DFT results

Al3 Cr1 La2 (space group P63/mmc), (10-10) face, 9.9 Å film / r2SCAN meta-GGA / specific surface energy 1.01 J/m²
As14In2Te19 (space group P1), middle pair / rVV10 / defect–defect interaction energy (negative if attractive) -0.073 eV
Cu2ZnGeTe4 (space group I-4), Nb substituting for Ge, 1 in 4 / HSE06 hybrid DFT (remark: doubtful: it includes the strain energy of another functional's geometry) / ΔE_sub 0.49 eV
PoSe3 (space group Im-3m) / WC / DOS within ~0.2 eV of EF 0.569 states/eV per atom / avg. Fermi velocity vF 12.85 10⁵ m/s
In4PAsSb2 (space group Amm2), Te substituting for As, 1 in 4 / SG4 (remark: doubtful: it includes the strain energy of another functional's geometry) / ΔE_sub 0.12 eV
Ga3 Ir2 Pd1 (space group P4/mmm) / MACE-MPA-0 (machine-learned potential) / mean atomic volume 14.4 Å^3/atom
FrNa2Bi (space group Pmmn), (100) surface, 8.2 Å film / r2SCAN+D3(BJ)-ATM+SOC / workfunction 2.81 eV
Mg2 Si2 Y1 (space group P2/m), arsenic-for-silicon substitution, 1 in 12 / HSE06 hybrid DFT (remark: doubtful: it includes the strain energy of another functional's geometry) / ΔE_sub -0.65 eV
Ba2 Ca1 O6 Ru1 (space group Fm-3m) / HSE06 hybrid DFT (remark: not the ground state) / E_f -2.16 eV atom⁻¹
Ba3CaGe2O8 (space group P-3m1), Cl substituting for O (2-fold site), 1 in 16 / r2SCAN meta-GGA / ΔE_sub 3.55 eV
A15 V3Au (space group Pm-3n) / r2SCAN meta-GGA / DOS within ~0.4 eV of EF 1.355 states/eV per atom
Ag1 Pt4, (101) surface slab, about 10 Å thick ({531} on the underlying cubic axes), with Pd for the outermost Pt / DFT (PBEsol) / workfunction 4.87 eV
Al2PbBr6 (space group R3) / MACE-MPA-0+D3(BJ) (machine-learned potential) / mean atomic volume 34.6 Å^3/atom
IrGa2O6 (space group Pnnm), (010) surface, 10.3 Å film / r2SCAN meta-GGA / DOS within ~0.2 eV of EF 0.481 states/eV per atom
Co2 Ni3 Pt2 (space group R-3m), (11-20) face, 3.9 Å film / DFT (PBEsol) / specific surface energy 2.43 J/m²
Be4FeSi (space group F-43m) / DFT-LDA / bulk modulus B0 194 GPa